Calculated properties

r2SCAN run on BeSiO3 (space group Cc) finished: bulk modulus = 97 GPa
r2SCAN run on RbTi3N4 (space group P6_3/mmc) finished: bulk modulus = 179 GPa
r2SCAN+rVV10 run on Ga2P2HCl (space group P2_1/m) finished: bulk modulus = 31 GPa
r2SCAN+rVV10 run on Hf4Nb8TlSi12Sb8Te4 (space group Cmmm) finished: bulk modulus = 80 GPa
r2SCAN+U run on CuMg6Ni11O18 (space group P1) finished: bulk modulus = 194 GPa
r2SCAN run on La2ScGaO6 (space group P21/c) finished: bulk modulus = 168 GPa
r2SCAN+rVV10 run on Na2GeS3 (space group P2_1/c) finished: bulk modulus = 23 GPa
r2SCAN run on Zn5Ga16Sn3As24 (space group P2) finished: bulk modulus = 69 GPa
r2SCAN run on lithium ditungstate (Li2W2O7) (space group P-1) finished: bulk modulus = 64 GPa
r2SCAN run on NiZr4Te8 (space group P-3m1) finished: bulk modulus = 42 GPa
r2SCAN run on PdZr2AsTe2 (space group R-3m) finished: bulk modulus = 100 GPa
r2SCAN+rVV10 run on KLa3GeTe3 (space group I4132) finished: bulk modulus = 43 GPa